Calculated properties

We ran MACE-MPA-0 (machine-learned potential) on HfNbC₂ in P4/mmm and found that its polycrystalline shear modulus in the Voigt-Reuss-Hill approximation is 197.0 GPa, its Young's modulus (Voigt–Reuss–Hill average) is 485.1 GPa, its second-order elastic constant C11 is 564.7 GPa, its second-order elastic constant C12 is 212.7 GPa, its second-order elastic constant C13 is 132.6 GPa and its second-order elastic constant C33 is 622.6 GPa.

When MnCr₃Ga₄ in P4/mmm is calculated with PET-OMat-S (machine-learned potential), the polycrystalline shear modulus in the Voigt-Reuss-Hill approximation is 27.06 GPa, the Young's modulus (Voigt–Reuss–Hill average) is 75.34 GPa, the second-order elastic constant C11 is 129.0 GPa, the second-order elastic constant C12 is 125.8 GPa, the second-order elastic constant C13 is 98.25 GPa and the second-order elastic constant C33 is 143.3 GPa.

When NaLiHfF₆ in P312 is calculated with PET-OMat-S (machine-learned potential), the polycrystalline shear modulus in the Voigt-Reuss-Hill approximation is 25.90 GPa, the Young's modulus (Voigt–Reuss–Hill average) is 66.21 GPa, the second-order elastic constant C11 is 77.02 GPa, the second-order elastic constant C12 is 31.38 GPa, the second-order elastic constant C13 is 35.16 GPa and the second-order elastic constant C33 is 92.77 GPa.

We ran hybrid DFT (HSE06) on HfNb₂N in P4/nmm and found that its polycrystalline shear modulus in the Voigt-Reuss-Hill approximation is 67.93 GPa, its Young's modulus (Voigt–Reuss–Hill average) is 184.1 GPa, its second-order elastic constant C11 is 301.6 GPa, its second-order elastic constant C12 is 157.8 GPa, its second-order elastic constant C13 is 161.3 GPa and its second-order elastic constant C33 is 344.8 GPa.

When YNiIn in C2/m is calculated with PET-OMat-S (machine-learned potential), the polycrystalline shear modulus in the Voigt-Reuss-Hill approximation is 29.75 GPa, the Young's modulus (Voigt–Reuss–Hill average) is 78.84 GPa, the Poisson's ratio νH in the Hill approximation is 0.325, the longitudinal wave speed cL in a polycrystal is 4.065 km/s, the polycrystalline transverse sound velocity is 2.070 km/s and the θD^el is 250.6 K.

We ran PET-OMat-S (machine-learned potential) on Nb₃CrAl₂C₂ in P3m1 and found that its polycrystalline shear modulus in the Voigt-Reuss-Hill approximation is 104.3 GPa, its Young's modulus (Voigt–Reuss–Hill average) is 257.0 GPa, its second-order elastic constant C11 is 289.1 GPa, its second-order elastic constant C12 is 82.53 GPa, its second-order elastic constant C13 is 109.7 GPa and its second-order elastic constant C33 is 254.7 GPa.

When Ca₃Ag₂Zn₂P₄ in P3̄m1 is calculated with PET-OMat-S (machine-learned potential), the polycrystalline shear modulus in the Voigt-Reuss-Hill approximation is 36.55 GPa, the Young's modulus (Voigt–Reuss–Hill average) is 92.17 GPa, the second-order elastic constant C11 is 134.7 GPa, the second-order elastic constant C12 is 56.66 GPa, the second-order elastic constant C13 is 30.41 GPa and the second-order elastic constant C33 is 92.53 GPa.

We ran PET-MAD-S 1.6 (machine-learned potential) on HfPtGe in P6₃mc and found that its polycrystalline shear modulus in the Voigt-Reuss-Hill approximation is 53.51 GPa, its Young's modulus (Voigt–Reuss–Hill average) is 143.8 GPa, its structural energy difference relative to the Pnma form is -27.14 meV atom⁻¹, its Poisson's ratio νH in the Hill approximation is 0.344, its longitudinal wave speed cL in a polycrystal is 4.008 km/s and its polycrystalline transverse sound velocity is 1.956 km/s.

We ran PET-OMAD-S (machine-learned potential) on Ge3Sn2S3Te2 in Cm and found that its polycrystalline shear modulus in the Voigt-Reuss-Hill approximation is 19.98 GPa, its Young's modulus (Voigt–Reuss–Hill average) is 51.03 GPa, its Poisson's ratio νH in the Hill approximation is 0.277, its longitudinal wave speed cL in a polycrystal is 3.410 km/s, its polycrystalline transverse sound velocity is 1.894 km/s and its θD^el is 217.6 K.

When NdNi₂Al₅ in Immm is calculated with MACE-MPA-0 (machine-learned potential), the polycrystalline shear modulus in the Voigt-Reuss-Hill approximation is 58.27 GPa, the Young's modulus (Voigt–Reuss–Hill average) is 145.9 GPa, the Poisson's ratio νH in the Hill approximation is 0.252, the longitudinal wave speed cL in a polycrystal is 5.999 km/s, the polycrystalline transverse sound velocity is 3.455 km/s and the θD^el is 445.4 K.

When disodium hexachloropalladate in R3̄ is calculated with vdW-DF-cx, the polycrystalline shear modulus in the Voigt-Reuss-Hill approximation is 8.35 GPa, the Young's modulus (Voigt–Reuss–Hill average) is 21.94 GPa, the second-order elastic constant C11 is 35.77 GPa, the second-order elastic constant C12 is 15.03 GPa and the second-order elastic constant C13 is 14.44 GPa.

When Cd3BeSe4 in R3m is calculated with PET-MAD-S 1.6 (machine-learned potential), the polycrystalline shear modulus in the Voigt-Reuss-Hill approximation is 17.30 GPa, the Young's modulus (Voigt–Reuss–Hill average) is 46.72 GPa, the second-order elastic constant C11 is 71.00 GPa, the second-order elastic constant C12 is 39.66 GPa, the second-order elastic constant C13 is 36.52 GPa and the second-order elastic constant C33 is 106.1 GPa.

We ran PET-OMat-S (machine-learned potential) on Ba₂IrPdIn₄ in Amm2 and found that its polycrystalline shear modulus in the Voigt-Reuss-Hill approximation is 15.91 GPa, its Young's modulus (Voigt–Reuss–Hill average) is 42.46 GPa, its Poisson's ratio νH in the Hill approximation is 0.334, its longitudinal wave speed cL in a polycrystal is 2.864 km/s, its polycrystalline transverse sound velocity is 1.429 km/s and its θD^el is 158.2 K.

We ran MACE-MPA-0 (machine-learned potential) on MgScAu₄Zn₂ in R3m (R3m ordering, 75% unlike pairs) and found that its polycrystalline shear modulus in the Voigt-Reuss-Hill approximation is 19.75 GPa, its Young's modulus (Voigt–Reuss–Hill average) is 55.36 GPa, its highest Γ-point phonon frequency of the simulation cell is 246.8 cm^-1, its E_rel (reference: R3̄m ordering, 100% unlike pairs) is 16.12 meV atom⁻¹, its Poisson's ratio νH in the Hill approximation is 0.402 and its longitudinal wave speed cL in a polycrystal is 3.200 km/s.

When Mg₂ZnAs₂ in Ibam is calculated with PET-OMat-S (machine-learned potential), the polycrystalline shear modulus in the Voigt-Reuss-Hill approximation is 26.57 GPa, the Young's modulus (Voigt–Reuss–Hill average) is 68.87 GPa, the Poisson's ratio νH in the Hill approximation is 0.296, the longitudinal wave speed cL in a polycrystal is 4.597 km/s, the polycrystalline transverse sound velocity is 2.475 km/s and the θD^el is 302.1 K.

We ran PET-OMat-S (machine-learned potential) on Ga5AlP4Sb2 in Pmm2 and found that its polycrystalline shear modulus in the Voigt-Reuss-Hill approximation is 39.47 GPa, its Young's modulus (Voigt–Reuss–Hill average) is 97.74 GPa, its Poisson's ratio νH in the Hill approximation is 0.238, its calculated Vickers hardness (empirical relation) is 5.960 GPa, its longitudinal wave speed cL in a polycrystal is 5.136 km/s and its polycrystalline transverse sound velocity is 3.011 km/s.

When Be₂STe in I4̄2d is calculated with MACE-MPA-0 (machine-learned potential), the polycrystalline shear modulus in the Voigt-Reuss-Hill approximation is 46.17 GPa, the Young's modulus (Voigt–Reuss–Hill average) is 113.3 GPa, the second-order elastic constant C11 is 120.3 GPa, the second-order elastic constant C12 is 51.00 GPa, the second-order elastic constant C13 is 42.39 GPa and the second-order elastic constant C33 is 111.1 GPa.

When Lu₂Fe₁₇ in R3̄m is calculated with MACE-MPA-0 (machine-learned potential), the polycrystalline shear modulus in the Voigt-Reuss-Hill approximation is 68.84 GPa, the Young's modulus (Voigt–Reuss–Hill average) is 172.4 GPa, the second-order elastic constant C11 is 202.8 GPa, the second-order elastic constant C12 is 67.11 GPa, the second-order elastic constant C13 is 72.37 GPa and the second-order elastic constant C33 is 217.5 GPa.

When GaBP₂ in P4̄m2 (cell parameters taken from GaBAs₂) is calculated with DFT (PBEsol), the polycrystalline shear modulus in the Voigt-Reuss-Hill approximation is 67.21 GPa, the Young's modulus (Voigt–Reuss–Hill average) is 147.3 GPa, the second-order elastic constant C11 is 150.5 GPa, the second-order elastic constant C12 is 4.65 GPa and the second-order elastic constant C13 is 21.18 GPa.

When Rb₂ZnCdAs₂ in P4̄m2 is calculated with PET-OMat-S (machine-learned potential), the polycrystalline shear modulus in the Voigt-Reuss-Hill approximation is 11.57 GPa, the Young's modulus (Voigt–Reuss–Hill average) is 29.18 GPa, the second-order elastic constant C11 is 48.00 GPa, the second-order elastic constant C12 is 15.14 GPa, the second-order elastic constant C13 is 11.86 GPa and the second-order elastic constant C33 is 22.84 GPa.

When Ca₂Ni₂Cu in Immm is calculated with SevenNet-l3i5 (machine-learned potential), the polycrystalline shear modulus in the Voigt-Reuss-Hill approximation is 25.52 GPa, the Young's modulus (Voigt–Reuss–Hill average) is 67.70 GPa, the Poisson's ratio νH in the Hill approximation is 0.326, the longitudinal wave speed cL in a polycrystal is 4.588 km/s, the polycrystalline transverse sound velocity is 2.331 km/s and the θD^el is 294.3 K.

When Rb₂CaSnTe₄ in I4̄2m is calculated with DFT (PBEsol), the polycrystalline shear modulus in the Voigt-Reuss-Hill approximation is 7.62 GPa, the Young's modulus (Voigt–Reuss–Hill average) is 19.85 GPa, the second-order elastic constant C11 is 29.63 GPa, the second-order elastic constant C12 is 6.83 GPa and the second-order elastic constant C13 is 9.40 GPa.

We ran PET-MAD-S 1.6 (machine-learned potential) on Hf₄MoN₄ in I4/m and found that its polycrystalline shear modulus in the Voigt-Reuss-Hill approximation is 118.5 GPa, its Young's modulus (Voigt–Reuss–Hill average) is 303.9 GPa, its second-order elastic constant C11 is 394.3 GPa, its second-order elastic constant C12 is 187.0 GPa, its second-order elastic constant C13 is 96.37 GPa and its second-order elastic constant C33 is 548.5 GPa.

When BeCdSnO₄ in I4̄ is calculated with SevenNet-0+D3(BJ) (machine-learned potential), the polycrystalline shear modulus in the Voigt-Reuss-Hill approximation is 31.46 GPa, the Young's modulus (Voigt–Reuss–Hill average) is 83.37 GPa, the second-order elastic constant C11 is 152.7 GPa, the second-order elastic constant C12 is 80.22 GPa, the second-order elastic constant C13 is 61.37 GPa and the second-order elastic constant C33 is 74.03 GPa.